DFT results

Formula  Space group  Case  Method  Remark  Result
Si dangling bond (backed by two Si and one O) with Sb in place of the Si near the interface of HfO2 on Si(001)  -  0.5 Å into the Si from interface 1, the upper (001) face of Si against HfO2  HSE06 hybrid DFT  one site in one model; shallow levels aren't counted  stable charge across the gap of Si 0.00 e
metallic rhodium  Fm-3m  isolated [110] wire in vacuum, 0.44 nm in diameter,, 3 atoms per repeat  r2SCAN meta-GGA  the relaxation wasn't fully converged; magnetic here, unlike the bulk, perhaps spuriously  largest atomic magnetic moment 1.12 μB; lowest atomic magnetic moment (negative if opposed to the largest) 0.78 μB; net sum of the atomic magnetic moments (per 3-atom cell) 2.68 μB
isolated neutral Al–Mn diatomic system  -  lowest electronic state found, classical scattering by the repulsive part of the potential, by centre-of-mass energy  scalar-relativistic LDA  not checked against measurements  momentum-transfer cross section (at 100 eV) 2.92 Å²; momentum-transfer cross section (at 300 eV) 1.70 Å²; momentum-transfer cross section (at 1000 eV) 0.784 Å²; momentum-transfer cross section (at 3000 eV) 0.358 Å²
La3Sn7  Cmmm  r2SCAN structure, axes a < c < b  r2SCAN + Boltzmann transport with a constant mean free path  this method missed its lab check; the bands' parts of the mean Hall coefficient nearly cancel, so unequal scattering could change even its sign  ordinary weak-field Hall coefficient at 295 K (negative if electron-like) (field along a) 2.81 ×10⁻¹⁰ m³/C; ordinary weak-field Hall coefficient at 295 K (negative if electron-like) (field along b) -6.59 ×10⁻¹⁰ m³/C; ordinary weak-field Hall coefficient at 295 K (negative if electron-like) (field along c) 10.2 ×10⁻¹⁰ m³/C; ordinary weak-field Hall coefficient at 295 K (negative if electron-like) (averaged over directions) 2.12 ×10⁻¹⁰ m³/C